First-principles data

interstitially incorporated La in amorphous In2O3, charge +3, mean over cells' lowest sites by r2SCAN (remark: this method missed its lab check; a learned potential made the glass) => NN distance around La 2.30 angstrom